Computed values

| compound | symmetry | system | functional | remark | result |
|---|---|---|---|---|---|
| W2Ca3N6 | I4/mmm, No. 139 | - | GGA-PBEsol | without LO-TO splitting | highest optical phonon frequency at Γ 923 cm^-1 |
| Ag3CsSe2 (100) | C2/m, No. 12 | 15.2 Å thick film | sX-LDA | - | calculated lowest direct band-gap energy E_dir 0.859 eV |
| cubic hafnium pyrovanadate | Pa-3, No. 205 | Sb-on-Hf substitution, 1-in-4 replacement | rev-vdW-DF2 | doubtful: it includes the strain energy of another functional's geometry | substitution energy E_sub 7.84 eV |
| Zn2La3Sr (101) | P4/mmm, No. 123 | 7.2 Å thick film | HSE | doubtful: it includes the strain energy of another functional's geometry | surface energy σ 0.79 J/m^2 |
| Au4Li3NaBr8 | R-3m, No. 166 | - | r²SCAN | - | V/N 27.7 A^3/atom |
| Al8Cu2Co (001) | C2/m, No. 12 | 14.9 Å thick film | HSE | - | calculated band gap 0.00 eV |
| Co6NbTi | P-6m2, No. 187 | Sn-on-Nb substitution, 1-in-6 replacement | r²SCAN+SOC | - | D(E) averaged from about 0.4 eV below to about 0.4 eV above EF 1.101 states/eV per atom |
| Co3CsO6 | C2/m, No. 12 | neutral Co-site vacancy (site 2 of 2), 30-site supercell | r²SCAN | - | D(E) averaged from about 0.4 eV below to about 0.4 eV above EF 0.430 states/eV per atom; electron spin polarization in an energy window around EF -83.44 %; total magnetic moment per cell 9 Bohr magnetons; highest spin moment of any atom 0.731 Bohr magnetons |
| AuKTe2 | P4/mbm, No. 127 | - | DD-RSH-CAM | - | calculated largest energy gap near the Fermi level 1.238 eV; calculated HOMO-LUMO gap 1.238 eV |
| Pt4HfSe10 | P-3m1, No. 164 | neutral Pt self-interstitial, 45-site supercell | r²SCAN+D3(BJ) | - | largest host-atom relaxation distance 0.226 Å |
| Ca6LaTe8 | I4/mmm | neutral H interstitial, 30-atom cell, from the pure elements | PET-OMAD-S (machine-learned potential) | - | defect formation energy -0.03 eV |
| Hf4C3S | R-3m, No. 166 | neutral Hf-site vacancy (3-fold site), relative to the pure elements, supercell of 32 atoms | GGA-PBEsol | - | defect formation energy 3.46 eV |
| HfSc2B6 | P6/mmm, No. 191 | - | HSE12 | - | calculated band gap 0.00 eV |
| Sc5YS6 | C2/m, No. 12 | neutral Sc-site vacancy (site 1 of 3), relative to the pure elements, supercell of 36 atoms | r²SCAN | - | defect formation energy 0.89 eV |
| Ru2Ta16C9 | R3m, No. 160 | distant dopant pair | HSEsol | doubtful: it includes the strain energy of another functional's geometry | defect pairing energy (negative when pairing is favourable) 0.078 eV |
| LaCsTe2 | R-3m, No. 166 | Bi-on-Te substitution, 1-in-14 replacement | DFT-LDA | - | total magnetic moment per cell 1 Bohr magnetons; highest spin moment of any atom 0.636 Bohr magnetons |
| CaMg2Cu2 | P-1 | - | HSE12s | - | D(E) averaged from about 0.4 eV below to about 0.4 eV above EF 0.410 states/eV per atom |
| NiCoIr2 (100) | I-4m2, No. 119 | 5.4 Å thick film | PBEsol+DMFT | - | calculated band gap 0.00 eV |
| Zr4GaGe7 | C2 | Y substituting for Zr (next to 10 Ge), 1 in 16 | HSE | - | D(E) averaged from about 0.4 eV below to about 0.4 eV above EF 0.208 states/eV per atom |
| GaBa (11-20) | P63/mmc, No. 194 | 14.0 Å thick film | r²SCAN | - | vacuum work function 2.72 eV |
| Ag5Au4 (110) | I4/mmm, No. 139 | 12.2 Å thick film | GGA-PBEsol | - | surface energy σ 1.11 J/m^2 |
| B2 RuAl | Pm-3m | Mo substituting for Ru, 1 in 16 | GGA-PBEsol | - | substitution energy E_sub 1.14 eV |
| FeAlCu2S4 | I-4, No. 82 | - | r²SCAN | doubtful | ΔH_mix relative to CuAlS2 (I-42d) and CuFeS2 (I-42d) -114.5 meV atom⁻¹ |
| Ba2CdB2O6 | - | (100) film, about 8 Å thick, with Pb for the outermost Ba | r²SCAN | - | electron affinity (EA) 2.73 eV |
| ZnPtHf (100) | Cmcm, No. 63 | 8.6 Å thick film | GGA-PBEsol | - | surface energy σ 2.05 J/m^2 |
| lithium titanium pyrophosphate | P21, No. 4 | neutral O-site vacancy (site 6 of 7), 44-site supercell | r²SCAN+rVV10 | - | total magnetic moment per cell 4 Bohr magnetons; highest spin moment of any atom 0.771 Bohr magnetons |
| La2Bi2O4TeSe | Pm | - | r²SCAN | - | hole eff. mass (directional harmonic avg.) 0.699 m₀; ΔH_mix relative to LaBiO2Se (P21/m) and LaBiO2Te (P21/m) 11.26 meV atom⁻¹ |
| Fe5Co | P-3m1 | (11-20) surface, 5.9 Å film | HSE | - | net magnetic moment μ 2.73 μB per atom |
| Al3MnLa | Pm-3m, No. 221 | - | WC | - | V/N 19.4 A^3/atom |
| MgCoO3 | R-3 | (0001) surface, 18.0 Å film | r²SCAN | - | vacuum work function 7.17 eV |
| In5P2As3 | I-4m2 | (100) surface, 4.2 Å film | PET-OMat-S+D3(BJ) (machine-learned potential) | - | surface energy σ 0.61 J/m^2 |
| CuIr4La2Si3 | P-4m2, No. 115 | neutral Ir-site vacancy (site 1 of 3), 30-site supercell | GGA-PBEsol | - | D(E) averaged from about 0.4 eV below to about 0.4 eV above EF 0.555 states/eV per atom |